First-principles data

[rVV10] Pb3Zn2Se5 (R3m): formation energy per atom = -0.54 eV atom⁻¹